Calculated properties

With SCAN, we obtain for LiNiSi2 (space group Cmcm, #63) a near-Fermi-level density of states (DOS, window half-width ≈ 0.2 eV) of 0.372 states/eV per atom.
With RPBE, we obtain for a sheet of HfVS2Se2 a magnetization M of 0.00 μB/atom.
Calculations on HgCd3S3Se (space group P3m1, #156) with GLLB-SC yield a CBM effective mass of 0.11 m₀.
Calculations on Ge3Si2C (space group P3m1) (-1.5% biaxial strain in the (0001) plane) with PBE yield a near-Fermi-level density of states (DOS, window half-width ≈ 0.2 eV) of 0.099 states/eV per atom.
Calculations on Pb2SnTiSe6 (space group Pmm2, #25) with PBEsol (remark: doubtful: it includes the strain energy of another functional's geometry) yield a formation enthalpy of -0.44 eV atom⁻¹.
With SevenNet-l3i5 (machine-learned potential), we obtain for W2CoNiSi2 (space group R-3m) (remark: without LO-TO splitting) a highest Γ-point phonon frequency of 379 cm^-1.
Calculations on IrRuCo2 (space group P4/mmm) with PBE yield a lowest zone-center optical phonon frequency (negative if imaginary) of 142.9 cm^-1.
With PBE, we obtain for Co3Ni3Cd2C2 (space group Pmmm, #47) a formation enthalpy of 0.06 eV atom⁻¹.